{"compound": "Al₂Ga₂In₃P₇", "space_group": "I4̄m2", "method": "PBEsol", "bulk elastic modulus [GPa]": 77}
{"compound": "Zn₅MgS₂Se₂Te₂", "space_group": "C2", "method": "PBEsol", "bulk elastic modulus [GPa]": 60}
{"compound": "AgRbSe", "space_group": "P4/nmm", "method": "PBEsol", "bulk elastic modulus [GPa]": 27}
{"compound": "IrSnNb₆", "space_group": "Pm3̄", "method": "PET-OMAD-S (machine-learned potential)", "bulk elastic modulus [GPa]": 178}